Computed values

r2SCAN+rVV10 gives a shorted capacitor of tetragonal (P4mm) KNbO3 (001) between RuO2-ended SrRuO3(001) electrodes (17 cation planes thick, ending in KO, cubic perovskite SrRuO3 strained to fit the film, abrupt single-domain model, at the interface that the polarization points away from) (remark: not checked against measurements) an interfacial K–Ru contact density (K in the film, Ru in the electrode) of 25.4 per nm², a shortest K(film)–Ru(electrode) distance of 3.39 Å, a ⟨d⟩ of K(film)–Ru(electrode) contacts of 3.39 Å, an interfacial K–Sr contact density (K in the film, Sr in the electrode) of 6.3 per nm², a shortest K(film)–Sr(electrode) distance of 3.81 Å and a ⟨d⟩ of K(film)–Sr(electrode) contacts of 3.81 Å.